{"compound": "wurtzite InN", "space_group": "P63mc", "system": "interstitial Fe, charge +2, 4 unpaired electrons, no free-carrier scattering, 1e20 defects/cm³", "method": "PBEsol (partly with r²SCAN force constants) + T-matrix and Boltzmann transport", "remark": "the same calculation in r2SCAN missed its lab check on dopants that give free carriers; the defect's scattering is probably a little low; leaves out scattering by the defect's spin or reorientation; the host's gap nearly or wholly closes in this functional", "lattice thermal conductivity at 300 K (perpendicular to c) [W/(m K)]": 50.5, "lattice thermal conductivity at 300 K (along c) [W/(m K)]": 51.5}
{"compound": "amorphous In-Ga-Zn oxide (In:Ga:Zn = 1:3:6)", "system": "O atom (bonded to 1 Ga and 2 Zn; 3.02 Å from the defect) at interstitial H (charge -1; as a hydroxyl; nearest metals Zn at 2.6 Å, Zn at 2.7 Å, Zn at 2.9 Å, Ga at 3.0 Å and In at 3.2 Å)", "method": "LAK on r²SCAN geometries", "remark": "such values missed their lab check; a learned potential made the glass; it may ionize in a larger cell; metals trap two of the electrons, and in HSE06 such forms are almost never as stable as charge +1", "quadrupole coupling C_Q of ¹⁷O [MHz]": 4.70}
{"compound": "CH₂CH* → CH₂C* + H* step on the (101) face of Al/Cu-terminated θ-CuAl₂", "method": "rev-vdW-DF2", "remark": "not checked against measurements; the surface itself rearranges", "reaction energy (each species adsorbed separately) [eV]": 0.53}
{"compound": "pristine tungsten (110) substrate", "system": "C atom (bonded to 2 H, N and C; one of 3 alike) of intact adsorbed NEt3, θ = 0.88 nm⁻²", "method": "RPBE ΔSCF on r²SCAN+rVV10 geometries", "remark": "not checked against measurements", "core-level C 1s binding-energy shift (relative to C bonded to 2 H, N and C in gaseous NEt3, after adding the adsorbate-free surface's work function) [eV]": -0.62}
{"compound": "amorphous indium gallium zinc oxide with an atomic ratio of In:Ga:Zn = 4:1:1", "system": "In atom (bonded to 4 O; to 5 O without the defect; 2.69 Å from the defect) at an O vacancy holding one H (charge +1; as H on metal; the missing O was bonded to 2 In, 1 Ga and 1 Zn; nearest metals Ga at 1.9 Å, In at 2.3 Å, Zn at 2.5 Å, In at 2.7 Å and In at 3.9 Å)", "method": "LAK on r²SCAN geometries", "remark": "such values missed their lab check, which had only other elements; a learned potential made the glass", "quadrupole coupling C_Q of ¹¹⁵In [MHz]": 275}
{"compound": "Zn₄SeS₃", "space_group": "P-43m", "system": "W_Zn defect, alloy with an ordered atomic arrangement", "method": "hybrid DFT (HSE06)", "distance from the W atom to its nearest neighbour, S (charge +2) [Å]": 2.31, "displacement of the W atom from the lattice site (charge +2) [Å]": 0.03, "distance from the W atom to its nearest neighbour, S (charge +1) [Å]": 2.35, "displacement of the W atom from the lattice site (charge +1) [Å]": 0.21, "distance from the W atom to its nearest neighbour, S (charge 0) [Å]": 2.37, "displacement of the W atom from the lattice site (charge 0) [Å]": 0.41}
{"compound": "individual Pt atom on the (110) surface of Al", "method": "r²SCAN+rVV10", "remark": "the adatom is metastable, as it's lower once it enters or rearranges the surface", "distance to the nearest Al atom (at its lowest site) [Å]": 2.38, "height above the clean surface's outermost atom (at its lowest site) [Å]": 0.84, "Bader charge (at its lowest site) [e]": -2.92, "magnitude of its Hirshfeld spin moment (at its lowest site) [μB]": 0.00}
{"compound": "amorphous silicon oxycarbide with 9% C and no H (modelled as Si42C10O64)", "system": "reaction Si-O + H2S → Si-SH + H-O of one molecule with one Si-O bond, at one 1.67 Å bond picked as typical, with the attacked Si bonded to 3 O and 1 C, and the leaving O to 2 Si at an angle of 131° to the bond, in the product", "method": "r²SCAN+rVV10", "remark": "the glass is a bond-switching model", "distance from the attacked Si to the leaving O [Å]": 4.25, "distance from the attacked Si to the molecule's S [Å]": 2.07, "distance from the molecule's S to the transferred H [Å]": 2.42, "distance from the leaving O to the transferred H [Å]": 0.97}